First-principles data

r2SCAN meta-GGA gives the (001) surface of RhAsTe (space group P213) (12.3 Å film) an ionization energy of 4.93 eV. DFT (PBEsol) gives the (100) surface plane of Ta-W compound TaW₄ (space group No. 87) (14.2 Å thick film) a surface energy of 3.91 J/m2. DFT (PBEsol) predicts that the (11-20) surface of Pt3Pd2Zn4 (space group P-3m1) (6.4 Å film) has a work function of 5.06 eV. rVV10 predicts that an ultrathin sheet of niobium tungsten molybdenum sulfide (NbW₂Mo₂S₁₀) (space group No. 8) (1-layer) has a formation energy of -0.89 eV/atom.